cubic ScZrRuPt (F-43m, #216), +1% equibiaxial strain in (001); r2SCAN meta-GGA; mass per unit volume: 10.28 g/cc; average nearest-neighbor distance ⟨dNN⟩: 2.831 Å; d_min(Ru–first shell): 2.831 Å; maximum first-shell Ru–neighbour separation r_max: 2.831 Å; εzz (z normal to the (001) plane): -2.128 %